Computed values

- CoSr₂Si₂O₇ in P4̄2₁m, 300 K: r²SCAN+U frequency at 50% cumulative lattice thermal conductivity 49 cm-1, frequency at 90% cumulative lattice thermal conductivity 159 cm-1
- Ga₄MnO₈ in C2/m, 300 K: r²SCAN+U frequency at 50% cumulative lattice thermal conductivity 83 cm-1, frequency at 90% cumulative lattice thermal conductivity 217 cm-1